Calculated properties

Fe3CuO (Pm-3m, #221) was studied in r2SCAN, where its heat of formation equals -0.14 eV atom⁻¹.

Ba2Ag2Zn4GaPb (C2, #5) (under uniaxial strain of -1.6% in the [010] direction) was studied in SOGGA, where its volume equals 22.7 Å3/atom.

Within LDA, C7H10N2O2 (P-1) (at 6 GPa) is found to have a calculated smallest valence-to-conduction band gap at the same k-point of 3.938 eV.

Ca2Au2Cu3 (C2/m, #12) was studied in PET-MAD-S 1.6 (machine-learned potential), where its shear modulus (VRH average) equals 27.75 GPa, its E_Hill equals 73.72 GPa, its Poisson's ratio (Voigt–Reuss–Hill average) equals 0.328, its longitudinal wave speed c_L in a polycrystal equals 3.600 km s⁻¹, its transverse sound velocity v_t of the polycrystalline aggregate equals 1.820 km s⁻¹ and its Θ_D (elastic) equals 228.4 K.

Li4Co7O16 (P21) was studied in PET-OMat-S (machine-learned potential), where its volume equals 9.8 Å3/atom.

Within MACE-MPA-0 (machine-learned potential), TiCo4Al5 (P4/mmm) is found to have a bulk modulus B of 176 GPa.

Within r2SCAN, YNaPb2S4 (P2/m, #10) (with the lattice vectors of YNaSn2S4) is found to have a calculated E_g of 1.58 eV.

Within mBJ, Li7TaO6 (R3, #146) (remark: doubtful) is found to have an effective mass of electrons of 4.65 m0.

Within r2SCAN, rhombohedral double perovskite Ba2BiTaO6 (under uniaxial strain of -2.4% in the [11-20] direction) (remark: doubtful: the cells may differ in a second way, such as a distortion that only some of them made, so their differences needn't come from the stated change) is found to have an effective mass of electrons of 0.48 m0.

BaCaPb (P4/nmm) was studied in HSE06, where its C33 equals 44.20 GPa, its C44 equals 14.10 GPa, its Poisson's ratio (Voigt–Reuss–Hill average) equals 0.239, its longitudinal wave speed c_L in a polycrystal equals 2.998 km s⁻¹, its transverse sound velocity v_t of the polycrystalline aggregate equals 1.756 km s⁻¹ and its Θ_D (elastic) equals 169.4 K.

Within PBEsol, SrAu2P2 (I4/mmm) (remark: without LO-TO splitting) is found to have a highest-frequency Γ mode without LO–TO splitting of 386 cm^-1.

Within r2SCAN, SrMnInP (P4/nmm, #129) is found to have a magnetization M of 1.10 μ_B/atom.

Pb3Hg2S4Te (R3m, #160) was studied in SCAN, where its near-Fermi-level density of states (DOS, window half-width ≈ 0.2 eV) equals 0.089 states/eV per atom.

Within PBEsol, MnFe2PdNi2 (P4mm, #99) is found to have a heat of formation of 0.02 eV atom⁻¹.

Within EAM (force field), Mo2NiCuAl4 (Amm2, #38) (remark: doubtful: it relaxed to a cell whose proportions differ from the given one's by over 8%) is found to have a volume of 15.5 Å3/atom.

Within PBEsol, Li3Ba2SrAsSb2 (Amm2, #38) is found to have an effective mass of electrons of 0.32 m0.